First-principles data

AgInPdZn (#216), (1 1 0)-oriented surface, film thickness 4.5 Å by DFT (PBEsol) => vacuum work function 4.30 eV
Bi3Sb2Te2 (#12), (1 0 0)-oriented surface, film thickness 14.4 Å by DFT (r2SCAN) => vacuum work function 4.00 eV
MgRh2 (#194), (10-10)-oriented surface, film thickness 4.4 Å by HSE12 => vacuum work function 4.07 eV
Co3Ni3Pd (#107), (1 0 0)-oriented surface, film thickness 3.8 Å by WC => vacuum work function 4.27 eV
Ni2PtSi4 (#166), (11-20)-oriented surface, film thickness 3.7 Å by hybrid DFT (HSE06) => vacuum work function 5.19 eV
MoTaW2 (#99), (1 1 0)-oriented surface, film thickness 4.5 Å by WC => vacuum work function 4.82 eV
Ag2La2O5 (#12), (1 0 0)-oriented surface, film thickness 12.3 Å by r2SCAN+D3(BJ) (remark: doubtful) => vacuum work function 4.81 eV
Fe7Ni2, slab model of the (0001) surface, t_film ≈ 7 Å, surface ∥ parent {111}_cubic, outermost Fe → Co by DFT (PBEsol) => vacuum work function 4.41 eV
Pt2SnY2 (#127), (1 0 0)-oriented surface, film thickness 7.6 Å by N12 => vacuum work function 3.09 eV
IrY3 (#62), (0 1 0)-oriented surface, film thickness 9.2 Å by DFT (r2SCAN) => vacuum work function 2.88 eV
BCo2GeY, slab model of the (100) surface, slab thickness of about 7 Å, indexed in the ordered cell, Co atoms nearest the surface replaced with Pt by hybrid DFT (HSE06) => vacuum work function 4.07 eV
zircon-type CrO4Y, (1 1 0)-oriented surface, film thickness 10.0 Å by BLYP => vacuum work function 4.48 eV